First-principles data

When NiPdCuZn in No. 216 is calculated with r2SCAN meta-GGA, the N_3d(E_F) of Ni in states/(eV·Ni atom) is 0.26, the N_4d(E_F) of Pd in states/(eV·Pd atom) is 0.086, the N_3d(E_F) of Cu in states/(eV·Cu atom) is 0.10 and the N_3d(E_F) of Zn in states/(eV·Zn atom) is 0.008.
We ran r2SCAN meta-GGA on Li₄CrSbPo₂O₁₂ in No. 1 and found that its ⟨V_Bader⟩(Li) is 3.0 Å³, its ⟨V_Bader⟩(Cr) is 6.3 Å³, its ⟨V_Bader⟩(Sb) is 9.2 Å³, its ⟨V_Bader⟩(Po) is 15.3 Å³ and its ⟨V_Bader⟩(O) is 13.8 Å³.
When Ni₅Rh₅Ir₂ in No. 12 is calculated with r2SCAN meta-GGA, the D(E_F) with spin-orbit interaction is 1.31 per eV per atom and the cohesion energy calculated with SO coupling is 5.13 eV atom⁻¹.
When Sr₆MnO₈ in No. 225 is calculated with r2SCAN+U, the atomic volume is 17 Å^3/atom.